Within MACE-MPA-0 (machine-learned potential), monoclinic CaHfO6PbTi in Pm is found to have a θ_D from the mean sound velocity of 362.3 K.

Within DFT (r2SCAN), hexagonal CSiW2 in P-6m2 is found to have a θ_D from the mean sound velocity of 520.3 K.

Within DFT (PBEsol), BaSrZrTiO6 in F-43m is found to have a θ_D from the mean sound velocity of 582.0 K.

monoclinic Ag2LiNaO2 in C2/c was studied in MACE-MPA-0 (machine-learned potential), where its θ_D from the mean sound velocity equals 255.3 K.

monoclinic C3Ge3Si4Sn2 in Cm was studied in PET-OMat-S (machine-learned potential), where its θ_D from the mean sound velocity equals 363.0 K.

Within PET-OMat-S+D3(BJ) (machine-learned potential), monoclinic ClCsI2Sr in Pm is found to have a θ_D from the mean sound velocity of 114.8 K.

Within MACE-MPA-0 (machine-learned potential), cubic Cd4Se3Te in P-43m is found to have a θ_D from the mean sound velocity of 166.5 K.

Within PET-OMAD-S (machine-learned potential), tetragonal C2GeSi5 in P-42m is found to have a θ_D from the mean sound velocity of 611.7 K.

Within DFT (PBE), orthorhombic Pb5SSe4 in Immm is found to have a θ_D from the mean sound velocity of 201.7 K.

Within DFT (PBEsol), monoclinic CGe3Si3Sn in Cm is found to have a θ_D from the mean sound velocity of 435.1 K.

monoclinic GeN2OSi in P21 was studied in DFT (PBE), where its θ_D from the mean sound velocity equals 629.4 K.

Within MACE-MPA-0 (machine-learned potential), La2LuScO6 in Pm is found to have a θ_D from the mean sound velocity of 338.6 K.

Within revPBE+D3, orthorhombic Na9P2Sb in Immm is found to have a θ_D from the mean sound velocity of 265.4 K.

Within PET-MAD-S 1.6 (machine-learned potential), orthorhombic AsGa2InP2 in Imm2 is found to have a θ_D from the mean sound velocity of 338.0 K.

Within rigid-ion Morse (force field), cubic BaCaO6Sn2 in Fm-3m is found to have a θ_D from the mean sound velocity of 535.5 K.

Within PET-OMAD-S (machine-learned potential), orthorhombic Se4SnW in Imma is found to have a θ_D from the mean sound velocity of 184.8 K.

ScIn3N4 in Pm-3m was studied in PET-OMAD-S (machine-learned potential), where its θ_D from the mean sound velocity equals 542.5 K.

Within MACE-MPA-0 (machine-learned potential), Sn2ZrGeSi4O16 in Fmmm is found to have a θ_D from the mean sound velocity of 715.9 K.

Within PET-OMAD-S (machine-learned potential), orthorhombic AsIn2P in Pmn21 is found to have a θ_D from the mean sound velocity of 253.8 K.

Ru2Sb2TeS in P21 was studied in DFT (PBE), where its θ_D from the mean sound velocity equals 366.2 K.

YInAl2O6 in R3 was studied in MACE-MPA-0 (machine-learned potential), where its θ_D from the mean sound velocity equals 574.4 K.

cubic Ca4S3Se in Pm-3m was studied in PET-MAD-S 1.6+D3(BJ) (machine-learned potential), where its θ_D from the mean sound velocity equals 422.9 K.

Within DFT (PBE), tetragonal AgLi2NaS2 in P-4m2 is found to have a θ_D from the mean sound velocity of 279.6 K.

rhombohedral Li2Na2NbO12Ta3 in R3 was studied in DFT-LDA, where its θ_D from the mean sound velocity equals 515.4 K.